First-principles data

Crystal  Symmetry  System  Theory  Bulk modulus [GPa]
Na$_{3}$Eu$_{3}$Sb$_{2}$Bi  P$\bar{6}$2m, No. 189  -  PET-OMat-S (machine-learned potential)  29
SrLaPSe  R3m  -  PBEsol  58
Hf$_{2}$TiIrO$_{8}$  C2/m, No. 12  -  MACE-MPA-0 (machine-learned potential)  216
ZrBi  P213  -  HSE12  104
Nb$_{3}$Au$_{2}$  I4/mmm, No. 139  -  PBEsol  196
InGa3SbAs3  P1  on the lattice of InAl3SbAs3  PET-OMat-S (machine-learned potential)  54
BeZn$_{3}$Se$_{2}$Te$_{2}$  Pmm2, No. 25  -  SG4  60
AlCoNi2C  P4/mmm  -  PET-OMat-S (machine-learned potential)  211
KAgCdS$_{2}$  P2/c, No. 13  -  PET-OMAD-S (machine-learned potential)  20
CuAu-ordered In$_{0.5}$Ga$_{0.5}$Sb  -  -  SevenNet-l3i5 (machine-learned potential)  32
rubidium tellurate  I4/mmm, No. 139  -  SevenNet-0 (machine-learned potential)  41
Sc3InO  Pm-3m  -  MACE-MPA-0 (machine-learned potential)  93
Ca$_{3}$CrO$_{6}$  R3, No. 146  -  MACE-MPA-0 (machine-learned potential)  78
Ag$_{2}$CdSnTe$_{4}$  I$\bar{4}$2m, No. 121  -  PBEsol  45
Cs$_{2}$SeS$_{2}$  Cmc2$_{1}$, No. 36  -  SevenNet-0 (machine-learned potential)  9
ordered W$_{0.0625}$Mo$_{0.9375}$  Pm$\bar{3}$m, No. 221  -  HSE06  295